Q: What does OFR2 give for Ti$_{5}$Al$_{2}$N$_{3}$ in R-3m, rhombohedral?
A: The DOS near E$_{F}$ (about ±0.4 eV) is 0.456 states/eV per atom.

Q: What does HSE give for a (100)-oriented surface of Rb$_{2}$SiH$_{5}$F in I4mm, tetragonal (5.7 Å film)?
A: The surface energy γ is 0.18 J/m^2.

Task: estimate the GGA-PBEsol result for a neutral W vacancy (site 1 of 2) in Nb$_{2}$W$_{2}$MoC$_{5}$ in P3m1, trigonal (40-atom cell).
Answer: DOS near E$_{F}$ (about ±0.4 eV) 0.445 states/eV per atom

Q: What does EAM (force field) give for the (11-20) surface of CoAg3Cu2 in P3m1 (5.4 Å film)?
A: The surface energy γ is 1.28 J/m^2.

Task: estimate the HSE06+D3(BJ) result for a neutral Te vacancy in Mo$_{2}$S$_{3}$Te in P-3m1, trigonal (36-atom cell, from the pure elements) (remark: doubtful: it includes the strain energy of another functional's geometry).
Answer: defect formation enthalpy ΔH$_{f}$ 2.43 eV

Q: What does r2SCAN+rVV10 give for a (110)-oriented surface of SrYAgSSe$_{2}$ in Cmcm, orthorhombic (7.8 Å film)?
A: The surface energy γ is 0.86 J/m^2.

Task: estimate the GGA-PBEsol result for a (101)-oriented surface of Sc$_{3}$Rh$_{2}$Al in P4/mmm, tetragonal (12.3 Å film).
Answer: electron work function 3.69 eV

Q: What does GGA-PBEsol give for a (101)-oriented surface of Nb$_{8}$Au in I4/mmm, tetragonal (12.7 Å film)?
A: The DOS near E$_{F}$ (about ±0.2 eV) is 1.039 states/eV per atom.

Q: What does HSE give for a (11-20)-oriented surface of PtNi$_{2}$Cu$_{3}$ in P-6m2, hexagonal (7.7 Å film)?
A: The computed band-gap energy is 0.00 eV.

Q: What does r²SCAN give for Ti$_{4}$NbCN$_{4}$ in I4/mmm, tetragonal?
A: The DOS near E$_{F}$ (about ±0.2 eV) is 0.403 states/eV per atom.

Task: estimate the r2SCAN+D3(BJ)-ATM result for substitutional Se on the S site in 1T-niobium disulphide (2.78% Se).
Answer: DOS near E$_{F}$ (about ±0.4 eV) 0.491 states/eV per atom

Task: estimate the HSE result for the (110) surface of Y2CoZn in Fm-3m (7.2 Å film).
Answer: computed band-gap energy 0.00 eV

Task: estimate the HSEsol result for a (11-20)-oriented surface of SrLaIr$_{2}$Ga$_{2}$ in P-3m1, trigonal (4.3 Å film) (remark: doubtful).
Answer: DOS near E$_{F}$ (about ±0.2 eV) 0.537 states/eV per atom

Task: estimate the optB86b-vdW result for a (100)-oriented surface of RbKPtTe$_{2}$ in Imm2, orthorhombic (10.0 Å film).
Answer: computed band-gap energy 0.00 eV

Task: estimate the SevenNet-0 (machine-learned potential) result for a neutral Al vacancy in Ti$_{5}$Al$_{2}$C$_{2}$N in R-3m, rhombohedral (40-atom cell, from the pure elements).
Answer: defect formation enthalpy ΔH$_{f}$ 2.22 eV

Task: estimate the r²SCAN result for substitutional Zn on the Sn site in IrSn$_{2}$ in Fm-3m, cubic (1 in 16) (remark: doubtful).
Answer: substitution energy 0.37 eV